Calculations on löllingite (iron diarsenide) with vdW-DF-cx+U yield a bulk modulus of 139 GPa.
With PET-OMat-S (machine-learned potential), we obtain for NiCo2Ir [P-6m2] a bulk modulus of 203 GPa.
With PET-MAD-S 1.6 (machine-learned potential), we obtain for TaWGeSi3 [Cm] a bulk modulus of 169 GPa.
With MACE-MPA-0 (machine-learned potential), we obtain for Eu2AgCuP2 [P-6m2] a bulk modulus of 66 GPa.